- BaAgGa₃ (space group I4mm): PET-OMat-S (machine-learned potential) formation enthalpy -0.4 eV atom⁻¹
- zinc diphosphide (space group Pna2₁), (100)-oriented surface, 13.8 Å film: MACE-MPA-0 (machine-learned potential) surface energy σ 0.6 J/m^2
- Bi₂Sn₃As₆ (space group Cm), In_{Sn} center (site 1 of 3), 1 in 9: hybrid DFT (HSE06) energy of substitution -0.2 eV
- RhPtPd₄ (space group C2/m): hybrid DFT (HSE06) (remark: doubtful: it includes the strain energy of another functional's geometry) formation enthalpy 0.1 eV atom⁻¹